compound & space group & functional & remark & result \\
\hline
hexagonal HfNi₂Sb & P6₃/mmc & r²SCAN & - & average on-site force constant of Ni 107 N/m; average on-site force constant of Hf 135 N/m; average on-site force constant of Sb 190 N/m \\
cubic Bi₂La₂O₇ & Fd-3m & r²SCAN & has imaginary modes; without LO-TO splitting & highest-frequency Γ mode without LO–TO splitting 479 cm⁻¹ \\